Task: estimate the HSE12s result for the (001) surface of CdHgTe2 (Pnma) (12.0 Å film).
Answer: calculated bandgap 1.50 eV

Q: What does r²SCAN+SOC give for a MgCu2SiSe3Te(010) slab (No. 8) (12.2 Å film)?
A: The electron affinity (EA) is 3.69 eV.

Q: What does OFR2 give for a neutral missing Ir atom in V2Ru5Ir (No. 38) (32-atom cell)?
A: The electronic density of states near the Fermi level (within about 0.4 eV) is 1.095 states/eV per atom.

Task: estimate the HSE06 result for a V5Co(010) slab (No. 65) (6.1 Å film).
Answer: calculated bandgap 0.00 eV

Q: What does PBEsol give for a neutral missing Se atom (site 2 of 2) in ordered GeS0.4Se0.4Te0.2 (No. 8) (30-atom cell, from the pure elements)?
A: The formation energy is 2.37 eV.

Task: estimate the MACE-MPA-0 (machine-learned potential) result for InAlGa3BP6 (No. 8).
Answer: enthalpy of formation -0.26 eV/atom

Task: estimate the HSE06 result for a neutral C vacancy in K2MgC2O6 (R-3m) (33-atom cell) (remark: doubtful).
Answer: calculated widest gap in the density of states around E_F 2.450 eV

Task: estimate the r2SCAN result for a neutral missing Hf atom (site 1 of 2) in ScHf2TaC4 (No. 10) (32-atom cell).
Answer: electronic density of states near the Fermi level (within about 0.4 eV) 0.266 states/eV per atom

Task: estimate the PBEsol result for the (110) surface of ZnV2O6 (Amm2) (3.7 Å film).
Answer: mean nearest-neighbor separation 1.694 Å, extent of the slab's atomic coordinates along the surface normal 2.349 Å and closest atom–atom distance 1.588 Å

Q: What does r2SCAN give for a neutral missing Ti atom (site 2 of 3) in ordered Hf0.25Ti0.75O2 (No. 8) (36-atom cell, from the pure elements)?
A: The formation energy is 16.53 eV.

Task: estimate the HSE06 result for the (100) surface of CoAu2Zn5 (I4/mmm) (5.9 Å film).
Answer: calculated bandgap 0.00 eV

Q: What does r2SCAN give for Nb substituting for W in D019 WCo3 (P63/mmc) (1 in 6)?
A: The unit cell dimension a is 5.069 Å, the c is 4.094 Å, the average bond length at the dopant site (12 nearest neighbors) is 2.558 Å and the relative change in volume per atom is 0.206 %.